DFT results

hexagonal NaPt₃B [P6/mmm] by DFT-r2SCAN → bulk modulus 173 GPa
cubic CeFe₄As₁₂ [Im3̄] by DFT-r2SCAN → bulk modulus 126 GPa
trigonal Th₂CH₃ [P3̄m1] by DFT-r2SCAN → bulk modulus 132 GPa
L21 Ti₂CoGa by DFT-r2SCAN → bulk modulus 148 GPa
hexagonal Zr₃C₂N [P6₃/mmc] by DFT-r2SCAN → bulk modulus 233 GPa
tetragonal Cs₂HgTe₄ [I4̄2d] by r2SCAN+rVV10 → bulk modulus 14 GPa
CaAlN [P4/nmm] by DFT-r2SCAN → bulk modulus 88 GPa
triclinic K₂BiAuO₄ [P1̄] by DFT-r2SCAN → bulk modulus 32 GPa